Simulation summary

Co (Fm-3m), interstitial N, 108-site supercell; r2SCAN; magnetic moment of N 0.03 μB